Computed values

Calculations on polar o-phase Hf₀.₅Zr₀.₅O₂ (Pca21, No. 29) with S at an anion-site fraction of 1.56% (fully relaxed (zero stress), one Hf₁₆Zr₁₆O₆₃S SQS realization, single ferroelectric domain, Voigt axes 1 ∥ long lattice vector and 3 ∥ P counted from fluorite) with LDA (remark: not checked against measurements) yield an elastic constant C44 of 88 GPa, an elastic constant C55 of 97 GPa and an elastic constant C66 of 133 GPa.
With LDA, we obtain for polar orthorhombic (Pca21) ZrO2 with Nd on 6.25% of the cation sites and compensating vacancies on 1.56% of the O sites ((001) film at -2% biaxial strain, one quasi-random Zr30Nd2O63 cell, single domain, axis 1 the long one and 3 along the polarization as counted from fluorite) (remark: not checked against measurements) an elastic constant C44 of 82 GPa, an elastic constant C55 of 86 GPa and an elastic constant C66 of 125 GPa.
Calculations on Pca2₁ Hf₀.₂₅Zr₀.₇₅O₂ with 3.12% Ti on the cation sites (fully relaxed (zero stress), one Zr₂₄Hf₇TiO₆₄ SQS realization, single ferroelectric domain, Voigt axes 1 ∥ long lattice vector and 3 ∥ P counted from fluorite) with LDA (remark: not checked against measurements) yield an elastic constant C44 of 88 GPa, an elastic constant C55 of 93 GPa and an elastic constant C66 of 133 GPa.
With r2SCAN+rVV10, we obtain for layer-ordered lanthanum-substituted HfO₂ in the polar oIII phase (Pca2_1, 12.5 cat.% dopant filling consecutive cation planes in turn normal to a, compensated by V_O on 3.12% of the O sublattice) (cell and ions relaxed to zero stress, Hf₂₈La₄O₆₂ cell, single-domain state, 1 along the long axis, 3 along P measured from the fluorite phase) (remark: not checked against measurements) an elastic constant C44 of 77 GPa, an elastic constant C55 of 75 GPa and an elastic constant C66 of 98 GPa.
Calculations on the polar Pca2₁ phase of HfO₂ with 6.25 cat.% Ag and compensating vacancies on 4.69% of O sites (fully relaxed (zero stress), one Hf₃₀Ag₂O₆₁ SQS realization, single ferroelectric domain, Voigt axes 1 ∥ long lattice vector and 3 ∥ P counted from fluorite) with HSE06 (remark: not checked against measurements) yield an elastic constant C44 of 72 GPa, an elastic constant C55 of 62 GPa and an elastic constant C66 of 88 GPa.
With HSE06, we obtain for La,Mo-codoped polar orthorhombic HfO₂ (Pca2₁) with 12.5% La and 6.25% Mo on the cation sites (fully relaxed (zero stress), one Hf₂₆La₄Mo₂O₆₄ SQS realization, single ferroelectric domain, Voigt axes 1 ∥ long lattice vector and 3 ∥ P counted from fluorite) (remark: not checked against measurements) an elastic constant C44 of 70 GPa, an elastic constant C55 of 37 GPa and an elastic constant C66 of 87 GPa.
With r2SCAN, we obtain for polar orthorhombic (Pca21) Hf0.5Zr0.5O2 with Sr on 6.25% of the cation sites and W on 6.25% of the cation sites (stress-free, one quasi-random Hf14Zr14Sr2W2O64 cell, single domain, axis 1 the long one and 3 along the polarization as counted from fluorite) (remark: not checked against measurements) an elastic constant C44 of 80 GPa, an elastic constant C55 of 69 GPa and an elastic constant C66 of 107 GPa.
Calculations on polar orthorhombic (Pca21) Hf0.5Zr0.5O2 with Sr on 3.12% of the cation sites and Ta on 6.25% of the cation sites (stress-free, one quasi-random Zr15Hf14Ta2SrO64 cell, single domain, axis 1 the long one and 3 along the polarization as counted from fluorite) with LDA (remark: not checked against measurements) yield an elastic constant C44 of 89 GPa, an elastic constant C55 of 94 GPa and an elastic constant C66 of 133 GPa.
Calculations on Sc,W-codoped polar orthorhombic HfO₂ (Pca2₁) with 12.5% Sc and 6.25% W on the cation sites (fully relaxed (zero stress), one Hf₂₆Sc₄W₂O₆₄ SQS realization, single ferroelectric domain, Voigt axes 1 ∥ long lattice vector and 3 ∥ P counted from fluorite) with LDA (remark: not checked against measurements) yield an elastic constant C44 of 91 GPa, an elastic constant C55 of 92 GPa and an elastic constant C66 of 131 GPa.
With HSE06, we obtain for the polar Pca2₁ phase of Hf₀.₂₅Zr₀.₇₅O₂ with 6.25 cat.% Y and compensating vacancies on 1.56% of O sites (fully relaxed (zero stress), one Zr₂₃Hf₇Y₂O₆₃ SQS realization, single ferroelectric domain, Voigt axes 1 ∥ long lattice vector and 3 ∥ P counted from fluorite) (remark: not checked against measurements) an elastic constant C44 of 85 GPa, an elastic constant C55 of 73 GPa and an elastic constant C66 of 110 GPa.
With PBEsol, we obtain for the polar Pca2₁ phase of Hf₀.₇₅Zr₀.₂₅O₂ with 12.5 cat.% Y and compensating vacancies on 3.12% of O sites (fully relaxed (zero stress), one Hf₂₁Zr₇Y₄O₆₂ SQS realization, single ferroelectric domain, Voigt axes 1 ∥ long lattice vector and 3 ∥ P counted from fluorite) (remark: not checked against measurements) an elastic constant C44 of 72 GPa, an elastic constant C55 of 58 GPa and an elastic constant C66 of 97 GPa.
With r2SCAN+rVV10, we obtain for polar orthorhombic (Pca21) ZrO2 with Sn on 6.25% of the cation sites ((111) film at 0% biaxial strain, one quasi-random Zr30Sn2O64 cell, single domain, axis 1 the long one and 3 along the polarization as counted from fluorite) (remark: not checked against measurements) an elastic constant C44 of 87 GPa, an elastic constant C55 of 82 GPa and an elastic constant C66 of 123 GPa.
With PBEsol, we obtain for the polar Pca2₁ phase of ZrO₂ with 12.5 cat.% Eu and compensating vacancies on 3.12% of O sites (fully relaxed (zero stress), one Zr₂₈Eu₄O₆₂ SQS realization, single ferroelectric domain, Voigt axes 1 ∥ long lattice vector and 3 ∥ P counted from fluorite) (remark: not checked against measurements; a more distorted form of the stress-free polar phase is lower) an elastic constant C44 of 65 GPa, an elastic constant C55 of 62 GPa and an elastic constant C66 of 92 GPa.
With r2SCAN+rVV10, we obtain for Y,W-codoped polar orthorhombic HfO₂ (Pca2₁) with 12.5% Y and 6.25% W on the cation sites (fully relaxed (zero stress), one Hf₂₆Y₄W₂O₆₄ SQS realization, single ferroelectric domain, Voigt axes 1 ∥ long lattice vector and 3 ∥ P counted from fluorite) (remark: not checked against measurements) an elastic constant C44 of 89 GPa, an elastic constant C55 of 82 GPa and an elastic constant C66 of 118 GPa.
With HSE06, we obtain for Ca,Nb-codoped polar orthorhombic ZrO₂ (Pca2₁) with 6.25% Ca and 12.5% Nb on the cation sites (fully relaxed (zero stress), one Zr₂₆Nb₄Ca₂O₆₄ SQS realization, single ferroelectric domain, Voigt axes 1 ∥ long lattice vector and 3 ∥ P counted from fluorite) (remark: not checked against measurements) an elastic constant C44 of 80 GPa, an elastic constant C55 of 66 GPa and an elastic constant C66 of 104 GPa.